{"compound": "Si1 W1", "space_group": "P4/nmm", "method": "r²SCAN", "highest phonon energy [meV]": 51}